Calculated properties

BEEF-vdW on rev-vdW-DF2 geometries gives an ordered monolayer of the amine C12H27N (R-NH2 → RNH2*, R = dodecyl) on clean Rh(111) (remark: this kind of calculation missed its lab check) an energetically most favorable coverage on a per-molecule basis (out of 4.02, 4.6 and 5.36) of 4.02 molecules/nm².
BEEF-vdW on rev-vdW-DF2 geometries predicts that an ordered monolayer of C6H6O (R-OH → RO* + H*, R = phenyl, H* on a surface anion) on bare α-Al2O3(1-102) (remark: this kind of calculation missed its lab check) has a more stable of the coverages 2.74 and 4.11 by energy per molecule of 2.74 molecules/nm².